[AK13] Hf3TiO8 (space group C2/m), -0.8% biaxial strain in the (001) plane: average electronic part of the relative permittivity = 4.792, directionally averaged long-wavelength refractive index = 2.189
[DFT-PBEsol] MgPbSe2 (space group No. 31) (remark: doubtful): average electronic part of the relative permittivity = 9.411, directionally averaged long-wavelength refractive index = 3.068
[DFT-r2SCAN] RbGaBrCl2 (space group No. 1): average electronic part of the relative permittivity = 2.635, directionally averaged long-wavelength refractive index = 1.623
[DFT-PBEsol] α-NaN3: average electronic part of the relative permittivity = 2.346, directionally averaged long-wavelength refractive index = 1.532 [expt.: NaN3 (R-3m): electronic permittivity = 2.2, refractive index = 1.52 (along c)]